Computed values

Task: estimate the r²SCAN+rVV10 result for methoxytrimethylsilane adsorbed on amorphous HfO2 surface with an OH density of 6.7 nm⁻² (lateral cell area: 1.19 nm²) (remark: one patch of a glass that a learned potential made).
Answer: shortest distance from the molecule's O to the surface's Hf 2.39 Å and net Bader charge of the adsorbed molecule 0.01 e